Computed values

Crystal  Space group  Functional  Theoretical electronic band gap [eV]
KNaMnF4  I4mm  PW91  1.96